Calculated properties

CSnO4 [C2] by DFT (LDA) => conduction-band effective mass 0.43 m_0
monoclinic Ga4ScYN6 [Cm], -1.2% biaxial strain in the (001) plane by GLLB-SC => conduction-band effective mass 0.39 m_0
cubic BiRbCs2F6 [Fm-3m] by DFT-PBEsol => conduction-band effective mass 1.21 m_0
h-boron nitride by rev-vdW-DF2 => conduction-band effective mass 0.53 m_0
BaSrTi2O6 [Amm2] by DFT-PBE => conduction-band effective mass 0.65 m_0
tetragonal ordered ZnSe0.25Te0.75 [P-4m2] by DFT-PBEsol => conduction-band effective mass 0.09 m_0
monoclinic AlLuLa2O6 [C2/m], -1.6% uniaxial strain along [001] by TPSS => conduction-band effective mass 0.93 m_0
trigonal GeSc4Te7 [P-3m1] by rev-vdW-DF2 => conduction-band effective mass 0.59 m_0
orthorhombic Ti2LaKO6 [Amm2], on the lattice of KLaZr2O6 by DFT-PBEsol => conduction-band effective mass 1.98 m_0
tetragonal ordered SrZr0.5Ti0.5O3 [P4/mmm], at 15 GPa by DFT-PBEsol => conduction-band effective mass 0.55 m_0
trigonal ordered Ge0.125Si0.875C [P3m1], +1.5% uniaxial strain along [0001], other dimensions held by GFN1-xTB (tight binding) => conduction-band effective mass 0.60 m_0
Cd3ZnTe2Se2 [Cmm2], +1.5% uniaxial strain along [010], other dimensions held by revPBE+D3 => conduction-band effective mass 0.08 m_0
orthorhombic manganese selenide (MnSe) [Cmc21] by DFT-PBEsol (remark: doubtful) => conduction-band effective mass 2.01 m_0
indium(I) iodide (InI), nanosheet, -1.6% biaxial strain in its plane by DFT-PBEsol => conduction-band effective mass 0.22 m_0
tetragonal Hf4Sr2PbBaO12 [I4/mmm], +1% biaxial strain in the (001) plane by DFT-PBE => conduction-band effective mass 0.83 m_0
orthorhombic InB5N3P3 [Amm2] by PBE+D3(BJ) => conduction-band effective mass 0.13 m_0